According to r2SCAN, ScRhIn₅ intermetallic in P4/mmm has a computed band gap of 0.00 eV.

At the HSE06 level, cesium gold hafnium selenide (Cs₂Au₂HfSe₄) in C222 (on the lattice of Cs2Ag2HfSe4) shows a computed band gap of 1.80 eV.

At the HSE06 level, PbCo₂La₂Ge₃Si₂ in Iba2 shows a computed band gap of 0.00 eV.

At the mTASK level, BaSr₂AsPO₈ in R3m shows a computed band gap of 6.64 eV.

According to B3LYP, strontium silver zinc antimonide (Sr₂AgZn₂Sb₃) in P6₃/mmc (at 0.5 GPa) (remark: doubtful) has a computed band gap of 0.22 eV.

At the OFR2 level, Ti₃Au intermetallic in P4/mmm (on the lattice of Zr3Au) shows a computed band gap of 0.00 eV. Experiment gives unstrained Ti3Au (A15, Pm-3n) a band gap of 0 eV (a metal, no gap).

According to HSE06+D3(BJ), C₄H₁₁NO₂Te in Pmn2₁ has a computed band gap of 4.05 eV.

At the HSE06 level, PbHg2ZnS4 in R3m shows a computed band gap of 1.34 eV.

According to r²SCAN+SOC, MoMn₂Ga intermetallic in Fm-3m (remark: doubtful) has a computed band gap of 0.00 eV.

At the vdW-DF3-opt1 level, barium niobium tin oxide (Ba₃Nb₂SnO₉) in P-3m1 shows a computed band gap of 0.00 eV.

At the r²SCAN+D3(BJ) level, AlSCl in R3m shows a computed band gap of 4.14 eV.

According to PBEsol, Ge₄P₅N₃ in R3 has a computed band gap of 0.00 eV.

At the GW (G0W0 from r²SCAN) level, rubidium indium bismuth bromide (Rb₂InBiBr₆) in Fm-3m (on the lattice of Rb2InBiI6) shows a computed band gap of 3.31 eV.

According to HISS, C₈H₁₀N₂ in P2₁/c (at 4 GPa) has a computed band gap of 7.84 eV.

According to LAK, strontium tin sulfide (SrSnS₃) in Pm-3m has a computed band gap of 0.00 eV.

According to AK13, barium chromium oxide (BaCr₂O₅) in Pmmn (+3% uniaxial strain along [001]) has a computed band gap of 0.98 eV.

According to HSE06, cadmium scandium hafnium oxide (CdSc₂HfO₆) in P-6m2 has a computed band gap of 0.00 eV.

At the mTASK level, lutetium fluoride (LuF₃) in Pmmn (on the lattice of LaF3) shows a computed band gap of 9.60 eV.

According to optB88-vdW, CsB₃S₅ in P1 (+3% uniaxial strain along [100]) has a computed band gap of 2.44 eV.

According to r2SCAN, CuAuInAlTe4 in I-4 (-0.8% biaxial strain in the (110) plane) has a computed band gap of 0.30 eV.

At the HSE06 level, Rb3KBe2Pb2 in Pm shows a computed band gap of 0.60 eV.

At the HSE12s level, SnHf₂S₃Se₃ in P3m1 shows a computed band gap of 0.93 eV.

At the M06-SX level, AgSeO₂F in P2₁/m shows a computed band gap of 4.45 eV.

At the mBJ level, SrPb4Se4S in Immm (-3% biaxial strain in the (100) plane) shows a computed band gap of 1.12 eV.

According to HSE06, double perovskite TaAlSr₂O₆ in Fm-3m (+1% uniaxial strain along [110]) has a computed band gap of 4.75 eV.

At the HSE06+D3(BJ) level, SnWS₂Se₂ in R3m (at 1.5 GPa) (remark: doubtful) shows a computed band gap of 0.24 eV.

According to r2SCAN, MnFe₉CoPt intermetallic in P4mm has a computed band gap of 0.00 eV.

According to HSE06+D3, C18H4F4N4Se4 in P-1 has a computed band gap of 2.14 eV.

At the HSE06 level, Mg₅PbS₄Se₂ in P3m1 shows a computed band gap of 2.12 eV.

At the HSE06 level, rhenium silicide (Re₃Si) in Pm-3n shows a computed band gap of 0.00 eV.

At the PBEsol level, zirconium telluride (ZrTe) in P-6m2 (+3% uniaxial strain along [1-100], other dimensions held) shows a computed band gap of 0.00 eV.

According to HSE06, Hf₃GeO₈ in I-42m (on the lattice of Hf3SiO8) has a computed band gap of 6.45 eV.